First-principles data

| compound | system | method | remark | ¹¹⁵In quadrupolar coupling constant C_Q [MHz] |
|---|---|---|---|---|
| amorphous form of InGaZnO4 | In atom (bonded to 5 O; 3.64 Å from the defect) at interstitial H (charge -1; as a hydroxyl; nearest metals In at 2.5 Å, Ga at 2.6 Å, Ga at 2.7 Å, In at 2.8 Å and Ga at 2.9 Å) | HSE06 on r²SCAN geometries | such values missed their lab check, which had only other elements; a learned potential made the glass; metals trap two of the electrons, and in HSE06 such forms are almost never as stable as charge +1 | 134 |